Q: What does r2SCAN+rVV10 give for a single Ru adatom on Ta(110) with In in a quarter of its top layer (remark: the added element's arrangement is assumed)?
A: The minimum adatom–Ta distance at the TS of the lowest-barrier hop is 2.25 angstrom, the adatom height at the transition state of the easiest hop, relative to the clean surface's outermost atom is 1.39 angstrom, the q_Bader(TS), lowest-barrier hop is -0.71 e and the magnitude of the Hirshfeld atomic spin population N↑ − N↓ of the adatom at the easiest hop's saddle point is 0.00 Bohr magnetons.